Calculated properties

Task: estimate the r²SCAN+rVV10 result for HgSn4SeTe4 (space group I4mm) (on the lattice of PbSn4SeTe4) (remark: doubtful).
Answer: density of states N(E) averaged over approximately E_F ± 0.2 eV 0.263 states/eV per atom

Task: estimate the evGW@r²SCAN result for GaAl3BAs5 (space group R3m, no. 160).
Answer: calculated E_g (direct) 1.249 eV

Q: What does PET-OMAD-S (machine-learned potential) give for AgAlSiSe4 (space group I-4, no. 82)?
A: The bulk modulus K is 37 GPa.

Q: What does PET-OMAD-S (machine-learned potential) give for NbPtAl2 (space group P4/mmm, no. 123) (remark: without LO-TO splitting)?
A: The highest-frequency Γ mode without LO–TO splitting is 344 cm^-1.